{"formula": "AgSn₃Se₆", "sg": "R3, #146", "xc": "r2SCAN+rVV10", "K0 [GPa]": 50}
{"formula": "Y₄Ni₄Ga", "sg": "C2/m, #12", "xc": "r2SCAN", "K0 [GPa]": 89}
{"formula": "barium cuprate", "sg": "Cmcm, #63", "xc": "r2SCAN", "K0 [GPa]": 80, "measured": "BaCuO2 (Im-3m): bulk modulus = 114 GPa"}
{"formula": "CaMnSe₂", "sg": "R3̄m, #166", "xc": "r2SCAN", "K0 [GPa]": 61}
{"formula": "Na2SnF6", "sg": "P42/mnm", "xc": "r2SCAN", "K0 [GPa]": 41}
{"formula": "MgRu2Zn", "sg": "P4mm", "xc": "r2SCAN", "K0 [GPa]": 134}
{"formula": "Zr₄SiTe₂", "sg": "I4/mcm, #140", "xc": "r2SCAN", "K0 [GPa]": 86}
{"formula": "Ba₂Ga₇Sn", "sg": "P4̄m2, #115", "xc": "r2SCAN", "K0 [GPa]": 52}
{"formula": "Na₂AgF₄", "sg": "P2₁/c, #14", "xc": "r2SCAN", "K0 [GPa]": 46}
{"formula": "BaY2Mg3", "sg": "P4/mmm", "xc": "r2SCAN", "K0 [GPa]": 30}
{"formula": "C8H12F6N4O6S2Zn", "sg": "P-1", "xc": "r2SCAN+rVV10", "K0 [GPa]": 12}
{"formula": "BaSb₂Te₄", "sg": "Cmcm, #63", "xc": "r2SCAN+rVV10", "K0 [GPa]": 41}
{"formula": "Rh₂ZnSi", "sg": "P4/mmm, #123", "xc": "r2SCAN", "K0 [GPa]": 209}
{"formula": "MnAl2TiO6", "sg": "R3", "xc": "r2SCAN+U", "K0 [GPa]": 213}
{"formula": "YCo₂AlC", "sg": "Cmcm, #63", "xc": "r2SCAN", "K0 [GPa]": 149}
{"formula": "SrLa4", "sg": "I4/mmm", "xc": "r2SCAN", "K0 [GPa]": 20}
{"formula": "C₁₆H₁₄Cu₂I₂S₂", "sg": "P1̄, #2", "xc": "r2SCAN+rVV10", "K0 [GPa]": 13}
{"formula": "GaMo₄Se₈", "sg": "R3m, #160", "xc": "r2SCAN", "K0 [GPa]": 83}
{"formula": "Cu₂ZnAl", "sg": "Pmm2, #25", "xc": "r2SCAN", "K0 [GPa]": 134}
{"formula": "TmCrB₄", "sg": "Pbam, #55", "xc": "r2SCAN", "K0 [GPa]": 212}
{"formula": "SrMg₉Zn₂", "sg": "I4₁/amd, #141", "xc": "r2SCAN", "K0 [GPa]": 40}
{"formula": "copper sulphate", "sg": "C2/c, #15", "xc": "r2SCAN", "K0 [GPa]": 29}
{"formula": "C₈H₂₄Cl₂N₂O", "sg": "C2/c, #15", "xc": "r2SCAN+rVV10", "K0 [GPa]": 15}
{"formula": "Co₂NiPt₃", "sg": "Cmmm, #65", "xc": "r2SCAN", "K0 [GPa]": 228}